crystal & system & method & remark & binding energy of F relative to a free F atom (positive if bound), Fermi level at the VBM of amorphous InGaZnO$_4$ [eV] & F binding energy with E$_F$ at midgap of a-InGaZnO$_4$ (free-atom reference, positive = bound) [eV] \\
\hline
C_O with added F near the a-SiO$_2$/a-InGaZnO$_4$ interface & d$_{int}$ = 5.4 Å (in a-InGaZnO$_4$, from interface #1) & HSE06 & one site in one model; includes a wider rearrangement of the stack; a lower state of another sort isn't counted; an unsure charge correction; not checked against measurements & 3.38 & 4.69 \\